| Compound | System | Functional | Remark | Solute binding energy relative to a substitutional site in bulk Cu, negative if bound [eV] |
|---|---|---|---|---|
| Zn dopant at the fcc-Cu Σ17[001](410) STGB | solute at the Cu site with the most free volume, 1 atom per 0.79 nm² | r2SCAN | this method missed its lab check | -0.19 |